Simulation summary

r²SCAN gives the Nb_Hf-N_i complex in monoclinic HfO2 (remark: Nb_Hf–N_i(-2) can rearrange into a lower defect; Nb_Hf–N_i can rearrange into a lower defect; N_i(-3) can rearrange into a lower defect; the host may rearrange around N_i(-3); N_i can rearrange into a lower defect) a complex binding energy for Nb_Hf⁺¹ + N_i⁻³ ⇌ (Nb_Hf-N_i)⁻² (> 0 is attractive) of 1.33 eV.